DFT results

Crystal & Symmetry & Theory & Net moment [μB per atom] \\
\hline
GeTaWS$_{7}$ & P2/m, No. 10 & r2SCAN+rVV10 & 0.00 \\